1. 3C-SiC (#216), Ta(i) defect, charge state +3: r²SCAN + T-matrix (remark: not checked against measurements; the defect's scattering is probably a little low; a charged defect's resonance can depend on the cell's size) lowest resonant phonon-scattering frequency (sharp or broad, from the scattering phase shifts) 2.9 THz